DFT results

DFT-HSE06 predicts that tetragonal Sc2ZrAl5 (I4/mmm) has a N(E) within ~0.4 eV of E_F of 0.385 states/eV per atom.
DFT-PBEsol predicts that nitrogen-site sulfur (site 1 of 3) in rhombohedral Hf3Cr2C2N3 (R3m) (1 in 12) has a N(E) within ~0.4 eV of E_F of 0.466 states/eV per atom, a spin polarization P close to the Fermi level of 37.05 % and a largest atomic spin magnetic moment of 1.843 Bohr magnetons.
DFT-r2SCAN predicts that platinum-site iridium (next to 8 Pt and 4 V) in tetragonal V2Pt3 (I4/mmm) (1 in 15) has a N(E) within ~0.4 eV of E_F of 0.742 states/eV per atom.
DFT-r2SCAN predicts that zirconium-site niobium in orthorhombic Hf2ZrIrAu2Al3 (Amm2) (1 in 4) has a N(E) within ~0.4 eV of E_F of 0.468 states/eV per atom.
rev-vdW-DF2 predicts that a neutral nitrogen monovacancy (next to 4 W) in trigonal TiWN2 (P3m1) (32-atom cell) has a N(E) within ~0.4 eV of E_F of 0.513 states/eV per atom.
BEEF-vdW gives Cu substituting for In in Pd3In (Pm-3m) (12.5% Cu) a N(E) within ~0.4 eV of E_F of 0.848 states/eV per atom.
MGGAC gives trigonal Ni2Au3CuSn6 (P-3m1) a N(E) within ~0.4 eV of E_F of 0.370 states/eV per atom.
DFT-r2SCAN gives a neutral aluminum-on-manganese antisite defect in tetragonal MnPd6Al (P4/mmm) (32-atom cell) a N(E) within ~0.4 eV of E_F of 0.742 states/eV per atom, a spin polarization P close to the Fermi level of -1.25 %, a net spin magnetization integrated over the cell of 13.81 Bohr magnetons and a largest atomic spin magnetic moment of 4.240 Bohr magnetons.